crystal & space group & case & method & remark & result \\
\hline
(2×1) O overlayer of 0.5 ML coverage on W(110), O in threefold hollows & - & recoil ejection of W from the surface, single MD trajectory, 14.23 eV outward normal recoil of W (10 W-W, 2 W-O surface bonds, depth 1.14 Å below the top atom), cell area 1.13 nm², 0 K & r²SCAN molecular dynamics & - & kinetic energy of W along the surface normal at t = 139.83 fs 1.49 eV; kinetic energy of W along the surface normal at t = 184.65 fs 0.91 eV; kinetic energy of W along the surface normal at t = 244.14 fs 0.57 eV; kinetic energy of W along the surface normal at t = 313.14 fs 0.46 eV \\
reaction Hf(MeCp)(NH2)* → Hf(NH2)* + (MeCp)* on Hf/N-terminated HfN(100) & - & - & optB88-vdW//rev-vdW-DF2 & this method puts whole depositions too far uphill & reaction energy for separately adsorbed reactants and products 1.25 eV \\
InAl3P4 & P-43m & Bi on In's site, an ordered alloy & DFT-HSE06 & - & zero-phonon line energy E_ZPL for capture of a hole by the defect with charge 0 1.25 eV; relaxation energy for hole capture in charge state 0 0.16 eV; average phonon energy ⟨ħω⟩ for hole trapping at a defect of charge 0 43 meV; Huang–Rhys factor S (lower bound, hole capture, q = 0) 3.8; classical energy barrier for hole capture by multiphonon emission at charge 0 1.82 eV; luminescence band maximum for radiative capture of a hole by the defect with charge 0 1.09 eV \\
the aqueous cleavage of the Si-Si bond of Si(SiH3)2F-SiH3 (a cluster model of silicon) by acid hydrolysis with H3O⁺ & - & 3 further explicit waters, etchant at 1 mol/L, associative path & ωB97M-V/C-PCM//B3LYP-D4 & this method missed its lab check; no saddle was found, so a constrained structure stands in for it; probably too high, as the hydronium must stay beside the bond & Gibbs free energy of the first transition state (Si-O bond formation) relative to the separated reactants at 25 °C 123.6 kJ mol⁻¹ \\
NiAl (nickel monoaluminide) & Pm-3m & under uniaxial tension along [221], all other stress components relaxed & RPBE & not checked against measurements; in r2SCAN an instability sets in before the peak & ε_eng at peak tensile stress 20 % \\
elementary step HCHO* → CH2* + O* on C6H6-covered Mo(110) with 1.7 preadsorbed C6H6 per nm² & - & lateral cell area: 1.75 nm² & RPBE//rev-vdW-DF2 & the clean surface's cell may differ in width & change in transition-state energy from the clean surface, with both energies relative to the gas 0.24 eV \\
trivalent carbon defect bonded to three silicon atoms near the interface of SiO2 on the polar faces of 4H-SiC & - & 0.8 Å into the 4H-SiC from interface 2, the C face, (000-1), of 4H-SiC against SiO2, total charge +1, reaction: C-H → bare C + H in a nearby bond & HSE06 + transition-state theory with a kT/h prefactor & one path at one site in one model; the products have a lower arrangement; this method missed its lab check & log10(k_rev/s⁻¹) with zero-point energy correction at 125 °C 6.6; log10(k_rev/s⁻¹) with zero-point energy correction at 400 °C 9.4 \\
undercoordinated Ge site (one dangling bond, three bonds to Ge) occupied by N instead of Ge near the interface between a film of GeO2 and its Ge(001) substrate & - & depth in Ge = 1.5 Å, relative to interface 2 & DFT-HSE06 & one site in one model & net magnetic moment (spin only) in charge state 0 0.00 Bohr magnetons; N–Ge bond length, the shortest bond of the N atom, in charge state 0 1.865 Å; intrinsic atomic orbital (IAO) partial charge of N in charge state 0 -0.90 e \\